crystal  system  functional  remark  result
fluorinated bixbyite Y2O3(111), with 3.1 bridging F per nm², after adsorbing 2.1 HF per nm²  1.94 nm² cell  r2SCAN+rVV10  -  mean q<sub>Bader</sub> of added F (bound to 4 Y, at least one of them > 0.6 Å above the F) -0.84 e; average F-Y bond length for added F bonded to 4 Y (at least one of them more than 0.6 Å above the F) 2.357 Å
Cl-covered diamond(100) at 7.9 Cl atoms/nm², starting from the clean (2×1) symmetric-dimer surface  periodic surface cell, 1.01 nm² in area  r2SCAN+rVV10  r2SCAN+rVV10's magnetism here may be an artefact  mean net atomic charge (Bader) of added Cl with 1 C neighbors -0.21 e; average Cl–C distance for added Cl with 1 bonded C neighbours 1.752 Å
partially F-exchanged GaN(10-10) (2.0 OH per nm² replaced by F), originally with one OH on each top Ga and one H on each top N  periodic surface cell, 0.99 nm² in area  r2SCAN+rVV10  -  mean net atomic charge (Bader) of added F with 1 Ga neighbors -0.76 e; average F–Ga distance for added F with 1 bonded Ga neighbours 1.781 Å
initially bare α-MoO3(010), after adsorbing 0.8 HCl per nm²  1.29 nm² cell  r2SCAN+rVV10  the slab may be too thin  mean net atomic charge (Bader) of added H with 1 Cl neighbors 0.32 e; average H–Cl distance for added H with 1 bonded Cl neighbours 1.283 Å
HF-adsorbed anatase TiO<sub>2</sub>(001) (1.6 HF/nm², initially bare)  periodic surface cell, 1.28 nm² in area  r2SCAN+rVV10  a rebuilt layer, which a real surface needn't reach; the starting surface has a lower form  mean net atomic charge (Bader) of added F with 1 Ti neighbors -0.67 e; average F–Ti distance for added F with 1 bonded Ti neighbours 1.809 Å
a rearranged form of fluorinated hexagonal La2O3(0001), with F, after replacing 3.3 O per nm² by 2 F each  1.20 nm² cell  r2SCAN+rVV10  a rebuilt layer, which a real surface needn't reach; the slab may be too thin  mean q<sub>Bader</sub> of added F (bound to 4 La, at least one of them > 0.6 Å above the F) -0.82 e; average F-La bond length for added F bonded to 4 La (at least one of them more than 0.6 Å above the F) 2.551 Å
β-Si<sub>3</sub>N<sub>4</sub>(10-10) surface with NH<sub>2</sub> and NH densities of 4.5 and 4.5 per nm², after 1.5 HF per nm² were adsorbed  periodic surface cell, 1.32 nm² in area  r2SCAN+rVV10  -  mean net atomic charge (Bader) of added H with 1 N neighbors 0.39 e; average H–N distance for added H with 1 bonded N neighbours 1.019 Å
mixed H/Cl-terminated Ge(100)-(2×1), made from the one-H-per-dimer-atom surface by replacing 6.3 H per nm² with Cl  periodic surface cell, 1.28 nm² in area  r2SCAN+rVV10  -  mean net atomic charge (Bader) of added Cl with 1 Ge neighbors -0.51 e; average Cl–Ge distance for added Cl with 1 bonded Ge neighbours 2.150 Å
Cl-adsorbed Si(111) (θ = 15.6 Cl/nm², clean starting surface: 2×2 with adatoms and rest atoms)  periodic surface cell, 1.53 nm² in area  r2SCAN+rVV10  a rebuilt layer, which a real surface needn't reach  mean net atomic charge (Bader) of added Cl with 1 Si neighbors -0.76 e; average Cl–Si distance for added Cl with 1 bonded Si neighbours 2.056 Å
bare InP(110) following bromine adsorption, 12.2 × 10¹⁴ cm⁻² Br added  periodic surface cell, 1.47 nm² in area  r2SCAN+rVV10  a rebuilt layer, which a real surface needn't reach  mean net atomic charge (Bader) of added Br with 1 In neighbors -0.50 e; average Br–In distance for added Br with 1 bonded In neighbours 2.490 Å
clean Rh(111) surface after uptake of 5.4 O atoms/nm²  periodic surface cell, 0.75 nm² in area  r2SCAN+rVV10  r2SCAN+rVV10's magnetism here may be an artefact  mean Bader atomic charge q<sub>B</sub> of added fcc-site O bonded to 3 neighboring Rh -0.77 e; mean O–Rh bond distance for O adsorbed in an fcc hollow and coordinated to 3 Rh 1.979 Å
restructured C54 TiSi<sub>2</sub>(001) with 15.3 N nm⁻² adsorbed on the initially bare surface  periodic surface cell, 1.57 nm² in area  r2SCAN+rVV10  a rebuilt layer, which a real surface needn't reach  mean q<sub>Bader</sub>(N) for added N bonded to 2 Si and 1 Ti -2.16 e; mean N-Ti bond length for added N bonded to 2 Si and 1 Ti 2.009 Å; mean N-Si bond length for added N bonded to 2 Si and 1 Ti 1.713 Å